First-principles data

[DFT (r2SCAN)] Al2Ti (Cmmm, orthorhombic), C_i-V_Al, Al vacancy on Wyckoff position 4j, cell setting a < b (remark: not checked against measurements): formation energy relative to that of C's most stable site (extreme Al-rich limit, where a native defect costs no energy) = 2.24 eV, formation energy relative to that of C's most stable site (extreme Ti-rich limit, where a native defect costs no energy) = 1.47 eV, formation energy relative to that of C's most stable site (chemical potentials midway between their two extremes) = 1.85 eV
[RPBE] ZrSi2 (Cmcm, orthorhombic), C_i-V_Zr (remark: not checked against measurements): formation energy relative to that of C's most stable site (extreme Zr-rich limit, where a native defect costs no energy) = 3.21 eV, formation energy relative to that of C's most stable site (extreme Si-rich limit, where a native defect costs no energy) = 0.00 eV, formation energy relative to that of C's most stable site (chemical potentials midway between their two extremes) = 0.99 eV